[r2SCAN + T-matrix and Boltzmann transport] cubic diamond (carbon), La_C, neutral, 1 unpaired electron, 1e20 defects/cm³ (remark: this method missed its lab check; leaves out scattering by the defect's spin or reorientation; rough, as its electronic state depends on the k-points; the force constants are rough): kL (T = 300 K, boundary scattering length 20 nm) = 57.3 W/m·K, kL (T = 300 K, boundary scattering length 100 nm) = 140 W/m·K, kL (T = 300 K, boundary scattering length 1000 nm) = 234 W/m·K
[DD-r2SCAN] baddeleyite-type hafnium oxide, Sn_Hf–Lu_Hf, in its lowest form at each charge (remark: the supercell may bias an open shell's anisotropy; not checked against measurements): dΔE_f/dε for (001) in-plane biaxial strain (positive in tension), q = +1, εF = 0 at the VBM = -72 meV/%, formation energy strain slope, uniaxial tension ∥ [100], q = +1, EF − E_VBM = 0 = -19 meV/%
[PBEsol + harmonic transition-state theory on rescaled r2SCAN geometries and vibrations] TaC [Fm-3m], P migration by the interstitial mechanism, at rest P takes a site of C and pushes that atom out, under 1 bar of P2, as if the solution stayed dilute and no compound formed (remark: not checked against measurements; the small cell strains the interstitial, raising its energy; the small cell strains the saddle, raising its energy; reaching this path from the most stable site may cost more): base-10 logarithm of the permeability in atoms per meter per second at 100 °C = -100.7, base-10 logarithm of the permeability in atoms per meter per second at 400 °C = -48.1, base-10 logarithm of the permeability in atoms per meter per second at 800 °C = -23.7
[r2SCAN+rVV10//rev-vdW-DF2] CH3CCHC on Al/Cu-terminated θ-CuAl2(101) (remark: the same calculation in rev-vdW-DF2 missed its lab check): formation energy w.r.t. CH4(g) + H2(g) = 5.09 eV
[r2SCAN+rVV10] α-quartz SiO2(10-10) with a vicinal silanol density of 7.6 nm⁻², etch step (*O)3Si(OH) + HF(g) → (*O)2SiF(OH) + *OH (HF breaking the Si-O back bond), 1.31 nm² cell: Si-F distance at the transition state (a bond that the reaction forms) = 1.88 Å, O-H distance at the transition state (a bond that the reaction forms) = 1.04 Å, fluorine–hydrogen separation in the transition state for the bond that breaks = 1.43 Å, silicon–oxygen separation in the transition state for the bond that breaks = 1.85 Å, transition-state imaginary frequency ν‡ (lower limit) = 218 cm⁻¹
[ωB97M-V/C-PCM//B3LYP-D4] the aqueous cleavage of the Si-C bond of Si(OH)3-CH2Si(OH)3 (a cluster model of SiC or SiCO) by F⁻, 3 further explicit waters, etchant at 1 mol/L, associative path (remark: this method missed its lab check): ΔG‡ at 25 °C (maximum rise in G from the reactants or any prior minimum) = 115.9 kJ mol⁻¹, per-bond log10 TST rate (rate in s⁻¹) for 1 M etchant at T = 25 °C = -7.5
[transition-state theory on HSE06-D3(BJ)//r2SCAN+rVV10] clean GaSb (110), reaction Zn(CH3)2(g) → ZnCH3* + CH3* (dissociative adsorption; ZnCH3 goes to the Sb atom and CH3 to the Ga atom) at two bonded surface atoms (bare Ga and bare Sb), 1.58 nm² cell (remark: r2SCAN+rVV10 missed its lab check on barriers): log10 of the surface reaction rate constant in s⁻¹, starting from the adsorbed state, at 400 °C = 10.4, log10 of the surface reaction rate constant in s⁻¹, starting from the adsorbed state, at 550 °C = 10.7, log10 of the surface reaction rate constant in s⁻¹, starting from the adsorbed state, at 700 °C = 11.0
[HSE06 on r2SCAN+rVV10 geometries] a free-standing (100) film of 6 cation layers cut from polar orthorhombic (Pca21) Hf0.5Zr0.5O2, polar axis c, Hf and Zr in alternate planes, with 2 NH3 taken up on each face per 26 Å² cell (remark: not checked against measurements; sensitive to the arrangement of H; the k-mesh can miss a band edge): ionisation energy EI on the P+ side = 4.84 eV
[HSE06 hybrid DFT] triclinic Ge4Se3S [No. 2], Ba_Ge, an ordered alloy, on the 2i site with 1 S + 2 Se neighbours at a mean 2.53 Å: only stable charge state q = 0.00 e
[r2SCAN on HSE06 geometries] beta-gallium oxide [No. 12], S_O–Mg_Ga, charge 0, spin 1/2, on the O site with 3 Ga at a mean 1.91 Å and the Ga site with 6 O at a mean 2.00 Å, about C1 symmetry, nucleus: Ga with 6 O at 1.92 to 2.07 Å, 3.19 Å from the atom with the most spin (remark: this charge is never the stable one): CQ(⁶⁹Ga) = 9.61 MHz, Voronoi spin population of the atom = -0.003 electrons
[r2SCAN on r2SCAN+rVV10 geometries] clean Ta(110) surface, Cl atom (in Cl2Ti; bonded to Ti, and to 2 Ta of the surface; one of 2 alike) of the adsorbed product of the step TiCl3* → TiCl2* + Cl* (earlier: TiCl4 dissociates at its bond to Cl), coverage 0.81 per nm² (remark: may be in another magnetic state; the product may have lower forms): net Bader charge of the chlorine atom in the ground state = -0.75 e, Bader charge of Cl with the core hole (hole charge included) = -0.17 e, Bader electron gain ΔN of the adsorbate in response to core ionization (overestimates the transferred charge) = 0.61
[r2SCAN on HSE06 geometries] monoclinic zirconia, N_O–N_O, charge -1, spin 1/2, on the O site with 4 Zr at a mean 2.21 Å and the O site with 4 Zr at a mean 2.21 Å, about Ci symmetry, nucleus: Zr with 5 O at 2.07 to 2.30 Å and 2 N at 2.12 to 2.26 Å, 2.12 Å from the atom with the most spin, mean of 2 alike (remark: this charge is never the stable one; the isotropic part is numerically unsure by about 3 MHz; the isotropic part lacks core polarization; in a test radical the isotropic part was over 25% off the all-electron value): a_iso(⁹¹Zr) = 8.14 MHz